{"formula": "trigonal SrZrTeO6", "sg": "P312", "xc": "r2SCAN, at 0 K, by one route", "spontaneous polarisation [μC/cm²]": 0}